Calculated properties

2H-NbSe2; PBEsol+DMFT; maximum dynamically screened moment of a d shell in the paramagnetic state: 0.285 μ_B; highest instantaneous on-site magnetic moment of the d electrons: 1.713 μ_B
FeCo2Pt4Ni (P2/m), -0.5% biaxial strain in the (100) plane; PBEsol+DMFT; maximum dynamically screened moment of a d shell in the paramagnetic state: 2.612 μ_B; highest instantaneous on-site magnetic moment of the d electrons: 2.845 μ_B
hexagonal CsTiI3 (P6_3/mmc), +2% biaxial strain in the (10-10) plane, other dimensions held; PBEsol+DMFT; maximum dynamically screened moment of a d shell in the paramagnetic state: 1.852 μ_B; highest instantaneous on-site magnetic moment of the d electrons: 2.082 μ_B
tetragonal V4TaC5 (I4/m); PBEsol+DMFT; maximum dynamically screened moment of a d shell in the paramagnetic state: 0.162 μ_B; highest instantaneous on-site magnetic moment of the d electrons: 1.738 μ_B; quasiparticle mass renormalisation: 1.193
tetragonal Fe5RhPt2 (I4/mmm), -1% biaxial strain in the (001) plane; PBEsol+DMFT; maximum dynamically screened moment of a d shell in the paramagnetic state: 2.108 μ_B; highest instantaneous on-site magnetic moment of the d electrons: 2.541 μ_B
tetragonal Fe2AgMg3 (P4/mmm); PBEsol+DMFT; maximum dynamically screened moment of a d shell in the paramagnetic state: 2.095 μ_B; highest instantaneous on-site magnetic moment of the d electrons: 2.405 μ_B
CoFe2Ni9 (P4/mmm), on the lattice of CoPd2Ni9; PBEsol+DMFT; maximum dynamically screened moment of a d shell in the paramagnetic state: 2.601 μ_B; highest instantaneous on-site magnetic moment of the d electrons: 2.799 μ_B
orthorhombic Mn3Fe3Ga2 (Pmmm); PBEsol+DMFT; maximum dynamically screened moment of a d shell in the paramagnetic state: 2.220 μ_B; highest instantaneous on-site magnetic moment of the d electrons: 2.803 μ_B
cubic CaTiS3 (Pm-3m); PBEsol+DMFT; maximum dynamically screened moment of a d shell in the paramagnetic state: 0.047 μ_B; highest instantaneous on-site magnetic moment of the d electrons: 1.464 μ_B; quasiparticle mass renormalisation: 1.049
orthorhombic NiO2F (C222_1); PBEsol+DMFT; maximum dynamically screened moment of a d shell in the paramagnetic state: 1.118 μ_B; highest instantaneous on-site magnetic moment of the d electrons: 1.569 μ_B; quasiparticle mass renormalisation: 6.142
orthorhombic CoRu2 (Cmcm); PBEsol+DMFT; maximum dynamically screened moment of a d shell in the paramagnetic state: 0.335 μ_B; highest instantaneous on-site magnetic moment of the d electrons: 1.574 μ_B; quasiparticle mass renormalisation: 1.413
D022 VAl3, -1% biaxial strain in the (110) plane; PBEsol+DMFT; maximum dynamically screened moment of a d shell in the paramagnetic state: 0.146 μ_B; highest instantaneous on-site magnetic moment of the d electrons: 1.835 μ_B; quasiparticle mass renormalisation: 1.246
RuZn7 (Fm-3m); PBEsol+DMFT; maximum dynamically screened moment of a d shell in the paramagnetic state: 0.133 μ_B; highest instantaneous on-site magnetic moment of the d electrons: 1.335 μ_B; quasiparticle mass renormalisation: 1.095
FePd6Ni2 (Fmmm); PBEsol+DMFT; maximum dynamically screened moment of a d shell in the paramagnetic state: 2.989 μ_B; highest instantaneous on-site magnetic moment of the d electrons: 3.106 μ_B
tetragonal Ru4Cu (I4/m); PBEsol+DMFT; maximum dynamically screened moment of a d shell in the paramagnetic state: 0.213 μ_B; highest instantaneous on-site magnetic moment of the d electrons: 1.604 μ_B; quasiparticle mass renormalisation: 1.265
rhombohedral RbIn2TiCl6 (R3), -0.75% biaxial strain in the (0001) plane; PBEsol+DMFT; maximum dynamically screened moment of a d shell in the paramagnetic state: 0.991 μ_B; highest instantaneous on-site magnetic moment of the d electrons: 1.388 μ_B